Computed values

[HSE06] H interstitial (H_i) near the interface, nitrided SiO2 on 4H-SiC polar faces, 1.0 Å into the 4H-SiC from interface 1, the Si face, (0001), of 4H-SiC against nitrided SiO2, bonded to 1 C + 1 Si at charge +1, bonded to 2 Si at charge -1 (remark: one site in one model; a metastable level; its depth differs with its charge; this method missed its lab check): transition level above valence band of 4H-SiC (0/-1) = 1.70 eV, transition level below conduction band of 4H-SiC (0/-1) = 1.44 eV, transition level above valence band of amorphous SiO2 (0/-1) = 4.25 eV, transition level below conduction band of amorphous SiO2 (0/-1) = 3.22 eV